[evGW0@PBEsol] monoclinic C7H6P2 (space group P2_1): calculated band gap = 4.3 eV
[DFT (PBEsol)] tetragonal Hf4WC2N3 (space group I4mm): density = 14.13 g/cm³, mean distance to the nearest neighbour = 2.212 Å, lattice constant a = 3.171 Å, lattice constant c = 22.53 Å, mean distance from the W site to its 6 nearest neighbours = 2.240 Å
[r2SCAN meta-GGA] monoclinic In3GaAl6As6Sb4 (space group C2), uniaxial [100] strain of -1%: mean electron effective mass = 0.09 electron masses
[HSE06 hybrid DFT] tetragonal TiAgCo2 (space group P4/mmm) (remark: doubtful): net magnetic moment = 0.4 μB per atom
[r2SCAN meta-GGA] orthorhombic LuVPO (space group Pmma): volume = 17 Å³ per atom
[r2SCAN meta-GGA] orthorhombic TiWO5 (space group Amm2), biaxially strained by -2% in the (010) plane (remark: doubtful): energy relative to the unstrained cell = 17.24 meV/atom
[HSE06 hybrid DFT] rhombohedral MoSbF6 (space group R-3): onset of strong absorption (10 per μm) = 5.723 eV, reflectance at 589 nm = 6.862 %, refractive index at 589 nm = 1.710, extinction coefficient at 589 nm = 0.000, refractive index at 193 nm = 1.925, extinction coefficient at 193 nm = 0.964
[DFT (PBEsol)] tetragonal Ti2V2Si4As3P (space group I4mm): lowest optical phonon at the zone centre (negative if imaginary) = 132.6 cm⁻¹
[PET-OMat-S+D3(BJ) (machine-learned potential)] triclinic C4H4TlI3N2 (space group P-1): volume = 21 Å³ per atom
[r2SCAN meta-GGA] orthorhombic ZrCo5 (space group Cmmm): density of states within about 0.2 eV of the Fermi level = 0.633 states/eV per atom, spin polarisation near the Fermi level = -57.00 %, largest spin moment on one atom = 1.796 μB
[r2SCAN meta-GGA] trigonal Eu2H3Cl (space group P-3m1), biaxially strained by +1.6% in the (0001) plane: volume = 16 Å³ per atom
[DFT-LDA] trigonal SnW3Se5Te3 (space group P3m1), lattice fixed to that of VW3Se5Te3: density of states within about 0.4 eV of the Fermi level = 0.506 states/eV per atom